Simulation summary

1. amorphous SiO2 surface model (OH coverage = 4.1 nm⁻²), band of the Si-O stretch of OH bonded to Ru and Si (mixed with the Si-O stretch of OH bonded to Si; one mode per cell) at the reacting site before the step O-H* + O-Ru(C5H5)* → (O)2Ru* + CpH (earlier: RuCp2 binds at O-H and loses Cp as CpH), 1.5 nm² cell: rev-vdW-DF2 (remark: one small patch, and a learned potential made the glass) mean length of the stretching bonds 1.651 Å